## GaF3(01-12) at its fivefold site, reaction Ga(CH3)* + F* + Al(CH3)3(g) → Ga(CH3)2* + AlF(CH3)2(g) at a top Ga atom (originally bonded to 5 F), 2.01 nm² cell
RPBE//r2SCAN+rVV10 results
remark: not checked against measurements; a state may be metastable
reaction energy of ligand uptake: -0.74 eV

## amorphous InGaZnO₄ (a-InGaZnO₄), O atom (bonded to 2 In and 2 Ga; to 2 Ga and 1 Zn without the defect; 1.70 Å from the defect) at an O vacancy holding one H (charge -1; as H on metal; the missing O was bonded to 2 Ga and 1 Zn; nearest metals In at 2.0 Å, In at 2.1 Å, In at 2.4 Å, Ga at 2.8 Å and Ga at 3.5 Å)
HSE06 on r2SCAN geometries results
remark: such values missed their lab check; a learned potential made the glass; it may ionize in a larger cell; metals trap two of the electrons, and in HSE06 such forms are almost never as stable as charge +1
C_Q(¹⁷O): 2.11 MHz

## RuO₄ on p(2×1)-O/W(110), 0.5 ML O in threefold hollows, undissociated, 0.88 molecules/nm²
rev-vdW-DF2 results
remark: not checked against measurements; at best metastable, as a reacted form is lower in r2SCAN+rVV10
E_ad (negative values indicate attraction to the surface): -3.44 eV

## freestanding (100)-oriented antipolar Pbca ZrO₂ thin film with a thickness of 6 cation layers, hkl in the 10.1 × 5.3 × 5.1 Å cell setting, 4 H₂O/27 Å² adsorbed on each face
r2SCAN on r2SCAN+rVV10 geometries results
remark: not checked against measurements
relative energy (references: bulk monoclinic P21/c and free H₂O, 0 K): -209.2 meV per cation
total energy of the corresponding bulk phase relative to the bulk m-phase (P21/c): 39.8 meV per cation

## Si(OEt)4 adsorbed on amorphous HfO2 with 6.7 OH per nm², undissociated, 0.84 molecules/nm²
r2SCAN+rVV10 results
remark: one small patch, and a learned potential made the glass; a bond of the surface opens
shortest bond from adsorbate O to surface Hf: 2.25 Å
shortest bond from adsorbate Si to surface O: 1.88 Å
largest adsorption-induced change in Si-O bond length: 0.098 Å
largest adsorption-induced change in C-O bond length: 0.023 Å

## Ti(N(CH3)2)2(NH)Cl adsorbed on N/Ti-terminated TiN(100)
rev-vdW-DF2 results
adsorbate net charge from Bader charge analysis: -0.97 e
adsorbate-induced work function change, one adsorbate per 1.07 nm²: 0.29 eV
maximum harmonic vibrational wavenumber of the adsorbate: 3406 1/cm

## amorphous In-Ga-Zn oxide (In:Ga:Zn = 1:2:1), H atom (neighbours Ga at 1.71 Å (which has 3 O); nearest O at 2.25 and 2.35 Å) with the most spin in its sphere at interstitial H (charge 0; as H on metal; nearest metals Ga at 1.7 Å, Ga at 2.7 Å, In at 2.9 Å, Ga at 3.0 Å and Ga at 3.1 Å)
r2SCAN results
remark: a learned potential made the glass; this form is never the stable one in HSE06
A_iso(¹H): 946 MHz
principal value of A(¹H) with the smallest magnitude: 938 MHz
¹H HFCC (intermediate-magnitude principal component): 943 MHz
¹H hyperfine interaction along the principal axis of strongest coupling: 956 MHz

## the aqueous half-reaction [Ce(C3H3O4)(OH)(H2O)6]²⁺ + H2O + e⁻ ⇌ [Ce(C3H2O4)(H2O)8]⁺, ligand, in any protonation state: malonate
PBE0-D3(BJ)/SMD//B3LYP-D4 with no outer waters and a literature proton hydration energy results
remark: the same calculation in ωB97M-V/SMD missed its lab check; the method's mean absolute error on like measurements is 0.38 V
standard-state reduction potential referenced to SHE: 1.71 V

## reaction Ir(acac)(CO)2(g) → Ir(s) + 2 CH2CO(g) + 1/2 C2H2(g) + 2 CO(g) + H2(g), acac: acetylacetonate
r2SCAN+rVV10//rev-vdW-DF2 results
remark: this method missed its lab check, putting depositions too far uphill
ΔE_el for the reaction: 6.17 eV
free energy change of the reaction at 200 °C, 1 bar of each gas: 2.32 eV
free energy change of the reaction at 300 °C, 1 bar of each gas: 1.64 eV
free energy change of the reaction at 400 °C, 1 bar of each gas: 0.95 eV

## clean C54-TiSi₂(001) with adsorbed N₂, undissociated, 0.64 molecules/nm²
RPBE results
remark: may include a relaxation of the slab itself; the thin slab distorts; the surface is metastable, as it has a lower form; a bond of the surface opens
shortest bond from adsorbate N to surface Ti: 2.07 Å

## twin boundary on (336̄2) in WC-type TaN
PBEsol results
remark: not checked against measurements
grain boundary energy: 2.898 J/m^2

## gas-phase ion-pair formation e⁻ + GeH(OMe) → GeH⁻ + OCH3⁺ (rearranged) + e⁻
r2SCAN-D4//ωB97X-D3(BJ) results
remark: not checked against measurements
thermochemical reaction threshold ΔE(0 K): 9.71 eV

## a-Al₂O₃ with a surface OH coverage of 7.2 per nm², reaction Hthd → thd* + H* (by O-H scission; Hthd = 2,2,6,6-tetramethyl-3,5-heptanedione (enol)), supercell area of 2.22 nm²
r2SCAN+rVV10 results
remark: one patch of a glass that a learned potential made; the slab has a lower form
Bader charge of the reacting Al atom at the transition state: 2.60 e
Bader charge of the reacting H atom at the transition state: 0.67 e

## a free-standing (11-20) film of 10 cation layers cut from wurtzite (P63mc) AlN, in-plane lattice relaxed, with areas as cut, bare
r2SCAN+rVV10 results
remark: not checked against measurements
cation Bader charge averaged over cation layer 1 on both sides (layer 1 = outermost): 2.35 e
cation Bader charge averaged over cation layer 2 on both sides (layer 1 = outermost): 2.42 e
cation Bader charge averaged over cation layer 3 on both sides (layer 1 = outermost): 2.41 e
cation Bader charge averaged over cation layer 4 on both sides (layer 1 = outermost): 2.41 e
cation Bader charge averaged over cation layer 5 on both sides (layer 1 = outermost): 2.42 e

## V_O in a-In-Ga-Zn-O (In:Ga:Zn = 3:2:1), sample #7, 174 atoms
HSE06 (relaxed in HSE06) results
remark: a learned potential made the glass; not checked against measurements; the RPA puts such levels lower in energy
energy separation E_C − E_T for the +2/0 transition between the lowest-energy sites of the two charge states: -0.12 eV

## the gas-phase dissociation Co(C2Me2)(CO)(NO)⁺ → Co(CO)(NO)⁺ + MeC≡CMe, C2Me2: 2-butyne
ωB97M-V//ωB97X-D3(BJ) results
remark: not checked against measurements; spin-contaminated
dissociation energy D_0: 1.83 eV

## Zr(NMe2)4 adsorbed on bare bixbyite Y2O3(111), undissociated, 0.52 molecules/nm²
HSE06-D3//r2SCAN+rVV10 results
remark: not checked against measurements
E_ad (negative values indicate attraction to the surface): -3.62 eV

## amorphous oxide with a metal composition of In:Ga:Zn = 1:1:2, Zn atom (bonded to 4 O; 3.19 Å from the defect) at interstitial H (charge -1; as H on metal; nearest metals Ga at 1.6 Å, Ga at 2.4 Å, In at 2.4 Å, Zn at 2.5 Å and Zn at 3.2 Å)
LAK on r2SCAN geometries results
remark: such values missed their lab check; a learned potential made the glass; usually not the lowest form at this charge
⁶⁷Zn NMR quadrupolar coupling parameter C_Q: 21.9 MHz

## alpha-quartz SiO₂, (C_{Si}–Cuᵢ) defect complex, charge 0, spin 1/2, about C2 symmetry, nucleus: Si with 4 O at 1.58 to 1.63 Å, 3.09 Å from the atom with the most spin, mean of 2 alike
r2SCAN on HSE06 geometries results
remark: the isotropic part lacks core polarization
Fermi-contact hyperfine coupling a for silicon-29: 1.67 MHz
axial component b of the ²⁹Si hyperfine tensor (A∥ = a + 2b): -0.89 MHz

## amorphous oxide with a metal composition of In:Ga:Zn = 1:3:2, In atom (with a share of the trapped electrons; neighbours O at 2.20, 2.27 and 2.35 Å; nearest metal Zn at 2.88 Å; 3.05 Å from the defect) at interstitial H (charge -1; as a hydroxyl; nearest metals Ga at 2.4 Å, Zn at 2.5 Å, In at 3.1 Å, Ga at 3.4 Å and Zn at 3.7 Å)
r2SCAN results
remark: such values missed their lab check, which had only other elements; a learned potential made the glass; it may ionize in a larger cell; metals trap two of the electrons, and in HSE06 such forms are almost never as stable as charge +1
C_Q(¹¹⁵In): 314 MHz
quadrupolar asymmetry parameter η_Q: 0.50

## formation of Hhfac* and CH₃CH₂O* from hfac* and CH₃CH₂OH* on Cu(111), Hhfac: hexafluoroacetylacetone (enol), hfac: hexafluoroacetylacetonate
rev-vdW-DF2 results
remark: this method missed its lab check; a lower minimum lies just before the saddle
activation energy relative to the separately adsorbed reactants: 0.33 eV

## β-Si₃N₄(0001) with surface group densities of 6.0 nm⁻² (OH) and 6.0 nm⁻² (NH), bis(ethylcyclopentadienyl)ruthenium adsorbed on a full inhibitor layer of (dimethylamino)trimethylsilane (bound by SiMe3(NMe2) + H* → SiC3H9* + C2H7N; 2.0 per nm²), less one molecule per cell,, surface cell area 1.50 nm², p = 10 Pa
transition-state theory on optB88-vdW//r2SCAN+rVV10 results
remark: not checked against measurements; the slab has a lower form; with estimated vibrations
common logarithm of the fraction of sites occupied by the intact molecule at equilibrium at 250 °C, disregarding reactions: -1.8

## electron-impact ion-pair formation from gas-phase ReO₃(NH₂) producing ReO₃⁻ and NH₂⁺
ωB97M-V//ωB97X-D3(BJ) results
remark: not checked against measurements
thermochemical reaction threshold ΔE(0 K): 11.43 eV

## aqueous cleavage of the Si-Si bond of SiH(OSiH3)2-SiH3 (a cluster model of silicon's native oxide) by F⁻, extra explicit waters: 3, etchant: 1 M, mechanism: associative, path: alternative to the lowest found
PBE0-D3(BJ)/SMD//B3LYP-D4 results
remark: this method missed its lab check; rough, as a constrained structure stands in for a saddle
overall free-energy barrier ΔG‡ (25 °C, largest climb from the reactants or any earlier minimum): 62.3 kJ mol⁻¹

## oxygen vacancy (V_O) close to the interface between amorphous HfO₂ and amorphous SiO₂, 1.2 Å into the a-HfO₂ from interface 1
r2SCAN results
remark: one site in one model; a nearby site is lower; a lower state of another sort isn't counted; a lower structure may be missing; the same calculation in HSE06 missed its lab check
E_t − E_v (+2/0), a-HfO₂: 3.01 eV

## amorphous oxide with a metal composition of In:Ga:Zn = 2:1:1, O atom (bonded to 3 Ga at 1.86 to 1.97 Å), defect-free quenched configuration #7
r2SCAN with semicore states results
remark: such values missed their lab check; a learned potential made the glass
C_Q(¹⁷O): 5.88 MHz

## Zr-alloyed SrTiO₃ perovskite with 1 Zr on the Ti sublattice per 4 formula units, (110) layer biaxially strained by +2%, P1 space group
r2SCAN+rVV10 results
remark: not checked against measurements; for one orientation of the dopants
average Sr–ligand bond length: 2.756 Å
shortest bond distance involving strontium: 2.546 Å
ECN of Sr: 10.5
maximum strontium offset with respect to its site in the ideal structure: 0.15 Å
average Zr–ligand bond length: 2.084 Å
shortest bond distance involving zirconium: 2.066 Å

## nitrogen vacancy in an O-rich TaN(001)/a-SiO₂/TaN(001) stack (4.0 additional O per nm²), at interface 1, in the electrode monolayer next to the oxide, with 5 Ta–defect bonds, 8.0×10¹³ cm⁻²
LAK results
remark: one site in one model; not checked against measurements
formation energy at the metal gate Fermi level, chemical potential from N₂ molecules: 2.24 eV

## amorphous oxide with a metal composition of In:Ga:Zn = 2:2:1, O atom (bonded to 1 In, 2 Ga and 1 Zn; 3.44 Å from the defect) at interstitial H (charge +1; as a hydroxyl; nearest metals In at 2.3 Å, Ga at 2.6 Å, In at 2.6 Å, In at 2.7 Å and Ga at 2.9 Å)
r2SCAN results
remark: such values missed their lab check; a learned potential made the glass
C_Q(¹⁷O): 3.16 MHz
quadrupolar asymmetry parameter η_Q: 0.42

## gas-phase abstraction Cu(iPr-amd) + OH → Cu(CH3CH(CH3)NC(CH2)NCH(CH3)CH3) + H2O, iPr-amd: N,N'-diisopropylacetamidinate
ωB97X-D3(BJ) results
r(C–H) of the reacting bond in the first reactant: 1.10 Å
Mayer bond order in reactant 1 of the C–H bond involved in the reaction: 0.94
Hirshfeld charge of Cu in the first reactant: 0.36 e
first-reactant Hirshfeld net charge on the reacting C: -0.11 e

## additional Li atom in porous low-k organosilicate (SiCOH) containing two CH3 groups for every three Si, charge +1, Fermi level at the gap centre, ⟨lowest-energy site⟩ averaged over the simulation cells
r2SCAN results
remark: not checked against measurements; the glass is a bond-switching model
solution energy referenced to bulk Li: -1.30 eV
solution energy with a gas-phase Li atom as reference: -2.87 eV

## *AlCl₃ + *ScI₃ → *AlCl₃I + *ScI₂ on the mixed Al/Sc-terminated Al₃Sc(111) surface
rev-vdW-DF2 results
remark: this method missed its lab check; only an estimate, as no saddle converged; further bonds break past the saddle; the top lies below the separated reactants or products
activation energy relative to the separately adsorbed reactants: 0.90 eV